Relaxed structures from a DFT study of P on B's site at the P core of the 30° Shockley partial in BP (F-43m)

They can include metastable forms and reference structures, such as a clean host or a free molecule. Learned potentials proposed many of the starting structures, and made any amorphous part.

The defect in the dipole's cell (B287P289), relaxed in r2SCAN:
576
Lattice="17.1489 -15.7539 0.7958 16.2748 15.7539 -0.6512 0 0 12.8304" pbc="T T T"
P 10.008 7.544 -0.25
B 11.88 8.19 -0.157
B 22.999 8.2 -0.192
P 13.775 4.911 -0.104
P 19.34 4.912 -0.082
B 15.629 5.563 -0.082
B 21.177 5.576 -0.123
P 15.612 7.527 -0.094
P 21.16 7.531 -0.132
B 17.466 8.179 -0.088
P 17.472 10.143 -0.067
P 11.895 10.166 -0.136
B 13.77 10.807 -0.076
B 19.325 10.795 -0.084
P 17.55 2.29 -0.014
B 13.825 2.945 -0.048
B 19.383 2.951 -0.038
P 13.815 12.774 -0.012
P 19.356 12.76 -0.033
B 15.687 13.43 0.013
P 15.804 -0.334 0.084
B 12.138 0.321 0.082
B 17.63 0.325 0.065
B 10.361 -2.354 0.228
B 21.472 -2.28 0.212
P 23.419 -5.547 0.36
B 8.566 -4.967 0.393
B 25.29 -4.864 0.448
P 8.535 -3.018 0.378
P 25.294 -2.861 0.407
P 6.72 -5.613 0.474
B 4.93 -2.342 0.577
B 27.21 -2.254 0.73
P 5.02 -0.358 0.702
B 3.208 0.323 0.769
P 32.955 -0.337 0.927
B 31.143 0.334 0.971
P 3.364 2.303 0.95
B 5.261 2.951 1.021
P 27.365 -0.284 1.09
P 5.302 4.921 1.097
B 27.6 3.021 1.23
B 7.183 5.555 1.248
P 27.621 4.962 1.258
B 9.07 8.212 1.321
P 9.098 2.403 1.383
P 25.769 2.394 1.413
P 10.964 4.914 1.421
B 23.937 5.61 1.375
P 23.926 7.55 1.382
B 11.014 2.934 1.483
B 22.145 2.968 1.506
P 16.564 4.907 1.532
P 22.108 4.927 1.467
B 12.831 5.563 1.481
B 18.409 5.561 1.522
P 12.815 7.535 1.464
P 18.388 7.521 1.512
B 14.68 8.182 1.506
B 20.233 8.173 1.485
P 14.691 10.15 1.529
P 20.23 10.127 1.504
B 16.553 10.801 1.547
B 20.41 0.333 1.642
P 14.77 2.286 1.579
P 20.321 2.297 1.565
B 16.612 2.944 1.578
P 16.592 12.767 1.604
B 18.45 13.425 1.597
B 16.821 -12.772 1.746
P 13.045 -0.35 1.705
P 18.582 -0.33 1.672
P 24.077 -0.275 1.668
P 9.213 0.254 1.69
B 14.869 0.322 1.677
P 14.965 -13.435 1.754
P 16.867 -10.808 1.806
B 18.728 -10.154 1.823
P 18.746 -8.187 1.847
B 15.037 -7.532 1.843
P 15.024 -5.573 1.832
B 16.869 -4.915 1.821
P 11.293 -2.981 1.839
P 16.828 -2.953 1.775
B 13.119 -2.311 1.785
B 18.67 -2.294 1.772
B 13.187 -10.142 1.854
P 13.193 -8.188 1.871
B 20.608 -7.535 1.887
P 20.603 -5.564 1.871
B 11.321 -4.941 1.882
B 22.463 -4.901 1.929
P 22.433 -2.928 1.863
B 24.284 -2.233 1.922
P 24.352 -8.207 2.026
B 9.5 -7.561 1.964
P 9.489 -5.617 1.97
B 7.627 -2.45 2.046
B 25.763 0.535 1.988
P 26.233 -5.549 2.096
B 5.796 -4.986 2.108
P 5.793 -3.045 2.149
B 28.117 -4.922 2.252
P 28.154 -2.949 2.321
B 5.87 0.318 2.341
B 30.055 -2.314 2.396
P 2.267 -0.341 2.364
B 0.447 0.329 2.412
P 7.507 -0.589 2.559
P 30.239 -0.335 2.56
B 28.462 0.336 2.637
P 6.172 2.267 2.639
P 28.513 2.33 2.777
P 8.121 4.886 2.907
B 26.701 5.615 2.882
B 8.099 2.88 2.952
B 24.841 3.115 2.979
P 24.842 5.015 2.974
B 10.003 5.549 2.993
P 10.005 7.541 2.961
B 23.003 8.175 3.017
P 11.964 2.272 3.144
P 23.059 2.334 3.114
P 13.771 4.906 3.106
P 19.343 4.908 3.125
B 15.626 5.56 3.126
B 21.181 5.569 3.084
P 15.609 7.525 3.114
P 21.16 7.522 3.076
B 11.877 8.189 3.054
B 17.463 8.177 3.119
P 17.468 10.14 3.141
P 11.892 10.168 3.075
B 13.766 10.807 3.136
B 19.319 10.792 3.126
B 23.093 0.355 3.219
P 17.555 2.289 3.192
B 13.818 2.94 3.157
B 19.389 2.947 3.168
P 13.808 12.775 3.201
P 19.345 12.756 3.179
B 15.68 13.43 3.226
P 17.724 -13.44 3.337
P 15.818 -0.334 3.288
P 21.308 -0.316 3.281
B 12.115 0.307 3.303
B 17.647 0.325 3.269
B 14.072 -12.763 3.385
B 19.598 -12.778 3.36
P 14.103 -10.803 3.437
P 19.648 -10.812 3.426
B 15.951 -10.149 3.42
P 15.963 -8.187 3.442
B 17.815 -7.533 3.446
P 17.805 -5.569 3.434
B 14.094 -4.922 3.435
P 14.057 -2.963 3.392
P 19.616 -2.949 3.401
B 15.89 -2.298 3.367
B 21.461 -2.28 3.423
B 21.523 -10.166 3.487
P 10.429 -8.201 3.547
P 21.544 -8.19 3.507
B 12.268 -7.539 3.486
P 12.257 -5.586 3.477
B 19.657 -4.914 3.455
B 10.354 -2.377 3.462
P 10.329 -0.423 3.485
B 23.415 -7.537 3.598
P 23.421 -5.549 3.567
B 8.573 -5.01 3.611
P 8.545 -3.079 3.621
P 25.306 -2.873 3.608
P 6.72 -5.633 3.686
B 25.295 -4.87 3.654
B 4.915 -2.345 3.795
B 27.234 -2.266 3.919
P 4.969 -0.351 3.939
B 25.798 0.531 3.874
B 3.174 0.328 3.997
P 27.475 -0.298 4.189
P 32.938 -0.337 4.155
B 31.119 0.333 4.202
P 3.356 2.308 4.165
B 5.255 2.954 4.24
P 5.299 4.924 4.309
B 27.615 3.026 4.407
P 25.794 2.388 4.477
P 27.626 4.964 4.456
B 7.18 5.556 4.466
B 9.068 8.213 4.532
P 9.127 2.224 4.644
P 10.959 4.895 4.632
B 23.936 5.606 4.61
P 23.927 7.545 4.61
B 10.993 2.918 4.7
B 22.14 2.968 4.724
P 16.564 4.906 4.738
P 22.106 4.926 4.684
B 12.824 5.557 4.689
B 18.409 5.56 4.728
P 12.814 7.529 4.672
P 18.388 7.52 4.718
B 14.678 8.179 4.713
B 20.232 8.171 4.691
P 14.69 10.146 4.736
P 20.229 10.125 4.712
P 24.182 -0.269 4.765
P 14.772 2.286 4.785
P 20.318 2.297 4.781
B 16.613 2.944 4.782
B 16.551 10.798 4.755
P 16.588 12.763 4.812
B 18.441 13.424 4.806
P 13.067 -0.349 4.915
P 18.574 -0.33 4.896
B 14.884 0.323 4.878
B 20.395 0.332 4.872
P 14.959 -13.436 4.968
B 16.817 -12.772 4.959
P 16.865 -10.808 5.015
B 18.726 -10.153 5.032
P 15.026 -5.574 5.04
B 16.869 -4.916 5.029
P 16.828 -2.954 4.984
B 13.126 -2.314 4.992
B 18.668 -2.294 4.983
B 9.29 0.274 5.012
B 13.19 -10.14 5.058
P 13.195 -8.188 5.078
P 18.745 -8.186 5.055
B 15.039 -7.532 5.05
B 20.609 -7.533 5.096
P 20.605 -5.561 5.078
B 11.328 -4.956 5.093
B 22.468 -4.896 5.135
P 11.305 -2.998 5.063
P 22.443 -2.92 5.067
B 24.307 -2.226 5.113
P 24.351 -8.207 5.236
B 9.507 -7.582 5.174
P 9.502 -5.65 5.18
P 26.23 -5.547 5.307
B 5.794 -4.987 5.313
B 7.63 -2.453 5.269
P 5.795 -3.043 5.361
B 28.11 -4.917 5.465
P 28.144 -2.939 5.538
B 30.038 -2.309 5.61
P 7.617 -0.554 5.645
P 2.251 -0.342 5.579
B 0.448 0.332 5.62
B 5.905 0.309 5.555
P 30.153 -0.325 5.794
B 28.311 0.359 5.874
P 6.182 2.267 5.85
P 28.467 2.336 5.99
B 8.116 2.873 6.145
P 8.127 4.872 6.11
B 26.71 5.595 6.091
B 24.903 2.96 6.179
P 24.875 4.931 6.178
B 10.003 5.548 6.198
P 10.005 7.538 6.167
B 22.997 8.188 6.223
P 11.978 2.275 6.344
P 23.084 2.313 6.316
P 13.775 4.908 6.312
P 19.339 4.91 6.333
B 15.628 5.561 6.333
B 21.176 5.572 6.292
P 15.61 7.526 6.322
P 21.158 7.525 6.284
B 11.878 8.187 6.259
B 17.464 8.177 6.327
P 17.468 10.14 6.349
P 11.893 10.164 6.28
B 13.767 10.805 6.34
B 19.318 10.792 6.333
B 23.228 0.358 6.4
P 17.551 2.289 6.401
B 13.824 2.943 6.366
B 19.383 2.95 6.376
P 13.811 12.773 6.404
P 19.341 12.755 6.386
B 15.681 13.429 6.43
P 17.725 -13.438 6.546
P 15.812 -0.335 6.499
P 21.38 -0.318 6.469
B 12.14 0.312 6.497
B 17.634 0.324 6.479
B 14.05 -12.77 6.596
B 19.595 -12.774 6.572
P 14.094 -10.806 6.646
P 19.647 -10.809 6.636
B 15.946 -10.152 6.629
P 17.806 -5.568 6.642
B 14.095 -4.926 6.644
P 14.058 -2.965 6.602
P 19.621 -2.946 6.607
B 15.89 -2.299 6.575
B 21.472 -2.281 6.627
P 10.345 -0.371 6.577
B 21.521 -10.165 6.698
P 15.961 -8.188 6.65
P 21.544 -8.189 6.716
B 12.269 -7.547 6.696
B 17.814 -7.533 6.654
P 12.259 -5.593 6.689
B 19.659 -4.912 6.662
B 10.369 -2.351 6.662
P 10.43 -8.217 6.758
B 23.414 -7.536 6.807
P 23.419 -5.547 6.776
B 8.585 -5.035 6.801
P 8.577 -3.121 6.802
P 25.293 -2.86 6.823
P 6.721 -5.629 6.89
B 25.29 -4.864 6.864
B 4.906 -2.344 6.997
B 27.21 -2.254 7.145
P 4.949 -0.347 7.13
B 3.16 0.332 7.202
P 32.944 -0.337 7.347
B 31.136 0.335 7.389
P 3.356 2.308 7.373
B 5.26 2.949 7.449
P 27.365 -0.284 7.506
P 5.302 4.92 7.516
B 27.601 3.021 7.647
P 27.622 4.961 7.677
B 7.185 5.552 7.666
B 9.069 8.212 7.736
P 9.145 2.238 7.835
P 25.769 2.394 7.829
P 10.965 4.901 7.835
B 23.937 5.606 7.791
P 23.928 7.545 7.798
B 11.005 2.929 7.899
B 22.144 2.967 7.922
P 16.565 4.908 7.947
P 22.108 4.925 7.883
B 12.828 5.562 7.895
B 18.41 5.562 7.937
P 12.816 7.533 7.879
P 18.39 7.522 7.927
B 14.679 8.182 7.921
B 20.234 8.175 7.899
P 14.69 10.149 7.945
P 20.234 10.129 7.918
P 14.774 2.287 7.993
P 20.321 2.297 7.981
B 16.614 2.945 7.992
B 16.551 10.801 7.963
P 16.588 12.767 8.021
B 18.442 13.426 8.014
P 7.658 -0.552 8.088
P 13.063 -0.344 8.116
P 18.582 -0.33 8.088
P 24.077 -0.275 8.084
B 9.377 0.292 8.127
B 14.881 0.323 8.089
B 20.411 0.333 8.058
P 14.962 -13.435 8.171
B 16.817 -12.771 8.164
P 16.864 -10.807 8.222
B 18.725 -10.152 8.24
P 15.026 -5.574 8.249
B 16.87 -4.916 8.237
P 16.83 -2.953 8.191
B 13.125 -2.31 8.199
B 18.671 -2.294 8.188
B 13.188 -10.144 8.271
P 13.194 -8.19 8.289
P 18.744 -8.186 8.263
B 15.038 -7.533 8.259
B 20.607 -7.533 8.304
P 20.602 -5.563 8.287
B 11.329 -4.949 8.298
B 22.462 -4.9 8.345
P 11.302 -2.99 8.258
P 22.432 -2.927 8.279
B 24.284 -2.232 8.338
P 24.352 -8.21 8.442
B 9.507 -7.579 8.381
P 9.503 -5.645 8.386
B 7.653 -2.453 8.397
B 25.763 0.535 8.404
P 26.233 -5.55 8.511
B 5.801 -4.979 8.517
P 5.809 -3.033 8.553
B 28.116 -4.922 8.668
P 28.153 -2.949 8.737
B 5.994 0.292 8.71
B 30.053 -2.315 8.812
P 2.249 -0.34 8.789
B 0.435 0.331 8.832
P 30.237 -0.335 8.978
P 6.21 2.253 9.043
B 28.461 0.336 9.054
P 28.512 2.33 9.195
B 8.129 2.872 9.34
P 8.132 4.872 9.31
B 26.701 5.616 9.303
B 24.841 3.115 9.396
P 24.842 5.016 9.391
B 10.007 5.551 9.402
P 10.007 7.54 9.374
B 23.005 8.181 9.429
P 11.976 2.277 9.546
P 23.059 2.334 9.53
P 13.775 4.91 9.519
P 19.344 4.91 9.54
B 15.629 5.563 9.541
B 21.182 5.571 9.499
P 15.612 7.527 9.529
P 21.162 7.526 9.49
B 11.878 8.191 9.468
B 17.465 8.18 9.534
P 11.892 10.168 9.49
B 19.324 10.797 9.538
B 23.093 0.355 9.635
P 17.555 2.29 9.608
B 13.823 2.945 9.572
B 19.389 2.949 9.583
P 17.473 10.144 9.555
B 13.767 10.808 9.551
P 13.809 12.775 9.617
P 19.356 12.762 9.587
B 15.681 13.43 9.643
P 10.301 -0.363 9.734
P 15.819 -0.334 9.704
P 21.307 -0.316 9.697
B 12.113 0.313 9.692
B 17.648 0.326 9.686
P 17.721 -13.439 9.754
B 14.071 -12.763 9.802
B 19.595 -12.776 9.779
P 19.647 -10.811 9.843
B 15.95 -10.149 9.837
P 14.058 -2.962 9.807
P 19.616 -2.949 9.817
B 15.891 -2.298 9.783
B 21.461 -2.279 9.839
P 14.102 -10.803 9.855
B 21.521 -10.166 9.902
P 15.963 -8.187 9.859
P 21.544 -8.19 9.923
B 12.269 -7.54 9.904
B 17.815 -7.532 9.863
P 12.258 -5.589 9.893
P 17.804 -5.568 9.851
B 14.094 -4.922 9.852
B 19.656 -4.913 9.871
B 10.361 -2.336 9.853
P 10.428 -8.2 9.97
B 23.415 -7.536 10.011
P 23.421 -5.548 9.981
B 8.578 -4.996 9.996
P 8.56 -3.059 9.989
P 25.305 -2.873 10.024
P 6.727 -5.625 10.094
B 25.295 -4.87 10.068
B 4.929 -2.336 10.197
B 27.233 -2.266 10.335
P 5.028 -0.348 10.32
B 25.798 0.531 10.291
B 3.207 0.322 10.386
P 27.474 -0.298 10.606
P 32.938 -0.337 10.574
B 31.119 0.333 10.621
P 3.366 2.301 10.572
B 5.267 2.941 10.642
P 5.304 4.917 10.716
B 27.615 3.027 10.824
P 25.793 2.389 10.894
P 27.626 4.965 10.875
B 7.183 5.559 10.861
B 9.069 8.215 10.944
P 9.146 2.245 11.028
P 10.967 4.904 11.041
B 23.936 5.612 11.026
P 23.926 7.553 11.025
B 11.003 2.933 11.103
B 22.14 2.97 11.14
P 22.107 4.929 11.099
B 12.829 5.563 11.102
B 18.41 5.563 11.143
P 12.818 7.533 11.086
P 18.391 7.523 11.133
B 14.681 8.182 11.128
B 20.235 8.177 11.105
P 20.236 10.133 11.123
P 24.182 -0.269 11.18
P 14.773 2.289 11.198
P 20.318 2.298 11.197
B 16.614 2.946 11.199
P 16.566 4.909 11.153
P 14.694 10.149 11.151
B 16.555 10.801 11.169
P 16.597 12.766 11.226
B 18.455 13.426 11.217
P 13.057 -0.345 11.307
P 18.573 -0.329 11.313
B 9.338 0.299 11.289
B 14.878 0.325 11.293
B 20.394 0.333 11.289
P 14.96 -13.436 11.385
B 16.817 -12.772 11.376
P 16.865 -10.808 11.431
B 18.726 -10.153 11.448
B 16.868 -4.915 11.446
P 11.297 -2.991 11.448
P 16.827 -2.953 11.4
B 13.121 -2.31 11.404
B 18.668 -2.294 11.399
P 7.627 -0.52 11.356
B 13.19 -10.14 11.475
P 13.194 -8.187 11.495
P 18.745 -8.186 11.471
B 15.038 -7.531 11.467
B 20.609 -7.532 11.511
P 15.025 -5.572 11.456
P 20.605 -5.561 11.494
B 11.324 -4.946 11.503
B 22.469 -4.896 11.55
P 22.443 -2.92 11.482
B 24.307 -2.226 11.529
P 24.352 -8.205 11.646
B 9.499 -7.558 11.593
P 9.489 -5.613 11.594
B 7.645 -2.412 11.609
P 26.231 -5.547 11.721
B 5.802 -4.973 11.723
P 5.816 -3.027 11.757
B 28.111 -4.916 11.88
P 28.144 -2.939 11.953
B 30.039 -2.309 12.026
P 2.283 -0.341 11.982
B 0.468 0.329 12.031
B 5.998 0.304 11.963
P 30.154 -0.325 12.211
B 28.312 0.359 12.29
P 6.194 2.263 12.252
P 28.468 2.336 12.406
B 8.101 2.905 12.507
P 8.126 4.898 12.509
B 26.707 5.604 12.506
B 24.903 2.962 12.594
P 24.874 4.934 12.593
B 10.007 5.556 12.607
P 11.976 2.282 12.749
P 23.084 2.315 12.731
P 10.36 -0.407 12.803
B 23.228 0.359 12.816
P 21.38 -0.318 12.885
P 17.732 -13.44 12.959
B 14.051 -12.77 13.012
B 19.603 -12.778 12.981
P 19.651 -10.813 13.048
B 15.947 -10.151 13.044
P 14.052 -2.962 13.015
P 19.621 -2.946 13.023
B 15.885 -2.298 12.991
P 14.095 -10.806 13.062
B 21.525 -10.168 13.106
P 15.962 -8.188 13.066
P 21.545 -8.191 13.129
B 12.266 -7.541 13.111
B 17.815 -7.532 13.07
P 12.252 -5.586 13.101
P 17.806 -5.568 13.057
B 14.09 -4.922 13.059
B 19.659 -4.911 13.077
P 10.425 -8.203 13.173
B 23.415 -7.537 13.219
